DFT results

Q: What does hybrid DFT (HSE06) give for the (311) AlLiSi surface (space group F-43m) (a half layer of Si termination above Al, from the bulk band edges)?
A: The ionisation energy is 4.23 eV.

Q: What does r²SCAN+rVV10 with HSE06 band edges give for magnesium substituting for indium in In2Se3 (space group Imm2) (in the growth regime where the defect forms most readily) (remark: further charges may be stable)?
A: The defect formation energy with EF halfway between the VBM and CBM is 0.63 eV.

Q: What does r²SCAN+rVV10 give for the (001) surface of CaB2O(OH)6·2H2O (space group P-1) (ending in H over H, O (out of OH), H, H (out of OH) and O)?
A: The shift of the outer H atoms toward the vacuum, relative to the slab midplane is -0.89 Å.

Q: What does DFT (r2SCAN) give for a randomly mixed alloy of CrxZn1−xPt3 (x = 0.25) (space group Pm-3m)?
A: The volume per atom is 14.8 Å^3/atom.